Computed values

formula	space group	case	functional	remark	result
GaAs	F-43m, cubic	H occupying an interstitial site at a (111) extrinsic fault, net charge +1 e	r2SCAN (VASP)	-	Bader charge of H (on the lowest site in or beside the fault) -0.3 e; shortest H-As distance (on the lowest site in or beside the fault) 1.540 Å; Bader charge of H (far from the fault) -0.3 e; shortest H-As distance (far from the fault) 1.536 Å
single hydrogen atom at an oxygen vacancy site in a-InGaZnO4	-	total charge 0, r(H–Zn)₁ = 1.71 Å, r(H–Zn)₂ = 1.76 Å, r(H···O) = 2.82 Å to the nearest O	r2SCAN meta-GGA	a learned potential made the glass	Bader charge of H -0.44 e
Si3N4	P63/m, hexagonal	decohesion at a (10-10) layer of interstitial hydrogen atoms, β-Si3N4-type structure, 9.06 H per nm² or 2 per primitive cell of the plane, neutral cell, cut between atomic planes 1.24 Å apart, with Si outermost on both sides, with H in the crystal before cleaving	r2SCAN meta-GGA	-	Bader charge of H (the lower of its 2 distinct values) -0.70 e; Bader charge of H (the higher of its 2 distinct values) 0.43 e; shortest H-N distance 1.009 Å; expansion normal to the sheet 0.47 Å; shortest H-Si distance 1.436 Å
interstitial hydrogen in amorphous indium gallium zinc oxide (In:Ga:Zn = 5:1:6)	-	total charge 0, r(H–Zn)₁ = 1.67 Å, r(H–Zn)₂ = 1.73 Å, r(H···O) = 2.38 Å to the nearest O	r2SCAN meta-GGA	a learned potential made the glass	Bader charge of H -0.20 e
an O vacancy holding one H in amorphous Ga2O3	-	charge 0, with H bonded to Ga at 1.56 Å, and 2.41 Å from the nearest O	r2SCAN meta-GGA	a learned potential made the glass	Bader charge of H -0.42 e
NbN	P-6m2, hexagonal	hydrogen hopping between interstitial positions, highest saddle point for 3D diffusion, H coordinated by 1 N, host N displaced from lattice sites	r2SCAN meta-GGA	-	Bader charge of H 0.14 e; Bader volume of H 1.8 Å³
GaN	P63mc, hexagonal	H interstitial at the (0001) I2 stacking fault, net charge +1 e	r2SCAN meta-GGA	-	Bader charge of H (on the lowest site in the fault) 0.24 e; distance from H to its nearest atom (on the lowest site in the fault) 1.009 Å; Bader charge of H (far from the fault) 0.24 e; distance from H to its nearest atom (far from the fault) 1.008 Å
Nb2N	P-31m, trigonal	hydrogen interstitial defect, ground-state configuration, H adjacent to 6 Nb and 2 N	r2SCAN meta-GGA	-	Bader charge of H -0.63 e; Bader volume of H 4.8 Å³